Mg₄Rh₃Au (#166) by DFT-r2SCAN → plasma frequency 5.52 eV, rms Fermi velocity 6.80 ×10⁵ m/s, resistivity times mean free path 11.9 ×10⁻¹⁶ Ω m², lowest plasma frequency 5.40 eV, highest plasma frequency 5.58 eV, resistivity times mean free path along best axis 11.9 ×10⁻¹⁶ Ω m²
Ca₃Mg₂Ga (#65) by DFT-r2SCAN → plasma frequency 3.64 eV, rms Fermi velocity 4.90 ×10⁵ m/s, resistivity times mean free path 19.8 ×10⁻¹⁶ Ω m², lowest plasma frequency 3.55 eV, highest plasma frequency 3.76 eV, resistivity times mean free path along best axis 18.7 ×10⁻¹⁶ Ω m²
Zr₂VTe₄ (#12) by r2SCAN+rVV10 → plasma frequency 1.95 eV, rms Fermi velocity 3.33 ×10⁵ m/s, resistivity times mean free path 45.0 ×10⁻¹⁶ Ω m², lowest plasma frequency 1.38 eV, highest plasma frequency 2.19 eV, resistivity times mean free path along best axis 35.6 ×10⁻¹⁶ Ω m²
BaSr₂Ga₂Si₂ (#71) by DFT-r2SCAN → plasma frequency 2.35 eV, rms Fermi velocity 4.70 ×10⁵ m/s, resistivity times mean free path 42.7 ×10⁻¹⁶ Ω m², lowest plasma frequency 0.89 eV, highest plasma frequency 3.19 eV, resistivity times mean free path along best axis 23.5 ×10⁻¹⁶ Ω m²
Au (#225) by DFT-r2SCAN → plasma frequency 9.15 eV, rms Fermi velocity 14.5 ×10⁵ m/s, resistivity times mean free path 8.51 ×10⁻¹⁶ Ω m² [measured: plasma energy 9.03 eV]
Ba₂AuZn (#38) by DFT-r2SCAN → plasma frequency 3.26 eV, rms Fermi velocity 4.15 ×10⁵ m/s, resistivity times mean free path 20.7 ×10⁻¹⁶ Ω m², lowest plasma frequency 2.54 eV, highest plasma frequency 3.84 eV, resistivity times mean free path along best axis 15.6 ×10⁻¹⁶ Ω m²
Sr3InAlSi2 (Imm2) by DFT-r2SCAN → plasma frequency 2.37 eV, rms Fermi velocity 4.88 ×10⁵ m/s, resistivity times mean free path 43.9 ×10⁻¹⁶ Ω m², lowest plasma frequency 0.83 eV, highest plasma frequency 3.03 eV, resistivity times mean free path along best axis 24.9 ×10⁻¹⁶ Ω m²
SrCuSn₆ (#123) by DFT-r2SCAN → plasma frequency 4.97 eV, rms Fermi velocity 8.12 ×10⁵ m/s, resistivity times mean free path 17.4 ×10⁻¹⁶ Ω m², lowest plasma frequency 4.92 eV, highest plasma frequency 5.08 eV, resistivity times mean free path along best axis 15.9 ×10⁻¹⁶ Ω m²
Pt₃CuSn (#15) by DFT-r2SCAN → plasma frequency 5.48 eV, rms Fermi velocity 6.72 ×10⁵ m/s, resistivity times mean free path 11.8 ×10⁻¹⁶ Ω m², lowest plasma frequency 4.95 eV, highest plasma frequency 6.17 eV, resistivity times mean free path along best axis 9.86 ×10⁻¹⁶ Ω m²
SrAuAs₂ (#63) by DFT-r2SCAN → plasma frequency 5.23 eV, rms Fermi velocity 8.00 ×10⁵ m/s, resistivity times mean free path 15.6 ×10⁻¹⁶ Ω m², lowest plasma frequency 1.94 eV, highest plasma frequency 7.39 eV, resistivity times mean free path along best axis 8.56 ×10⁻¹⁶ Ω m²
La₅Ge₂Sb (#140) by DFT-r2SCAN → plasma frequency 1.57 eV, rms Fermi velocity 1.94 ×10⁵ m/s, resistivity times mean free path 42.9 ×10⁻¹⁶ Ω m², lowest plasma frequency 1.39 eV, highest plasma frequency 1.65 eV, resistivity times mean free path along best axis 39.2 ×10⁻¹⁶ Ω m²
Ag₅SeF₂ (#8) by DFT-r2SCAN → plasma frequency 2.75 eV, rms Fermi velocity 4.97 ×10⁵ m/s, resistivity times mean free path 34.0 ×10⁻¹⁶ Ω m², lowest plasma frequency 1.97 eV, highest plasma frequency 3.41 eV, resistivity times mean free path along best axis 22.1 ×10⁻¹⁶ Ω m²
Cs₂YMg₃F₁₂ (#166) by DFT-r2SCAN → plasma frequency 0.58 eV, rms Fermi velocity 0.59 ×10⁵ m/s, resistivity times mean free path 92.6 ×10⁻¹⁶ Ω m², lowest plasma frequency 0.18 eV, highest plasma frequency 0.69 eV, resistivity times mean free path along best axis 65.0 ×10⁻¹⁶ Ω m²
Au₃Zn₄ (#166) by DFT-r2SCAN → plasma frequency 6.96 eV, rms Fermi velocity 11.0 ×10⁵ m/s, resistivity times mean free path 11.9 ×10⁻¹⁶ Ω m², lowest plasma frequency 5.72 eV, highest plasma frequency 7.51 eV, resistivity times mean free path along best axis 10.7 ×10⁻¹⁶ Ω m²
La₈Bi₃Sb₃ (#5) by r2SCAN+rVV10 → plasma frequency 1.59 eV, rms Fermi velocity 1.73 ×10⁵ m/s, resistivity times mean free path 37.4 ×10⁻¹⁶ Ω m², lowest plasma frequency 1.52 eV, highest plasma frequency 1.70 eV, resistivity times mean free path along best axis 32.5 ×10⁻¹⁶ Ω m²
ZrIr3B2 (P6/mmm) by DFT-r2SCAN → plasma frequency 4.90 eV, rms Fermi velocity 5.91 ×10⁵ m/s, resistivity times mean free path 12.8 ×10⁻¹⁶ Ω m², lowest plasma frequency 3.42 eV, highest plasma frequency 6.98 eV, resistivity times mean free path along best axis 6.54 ×10⁻¹⁶ Ω m²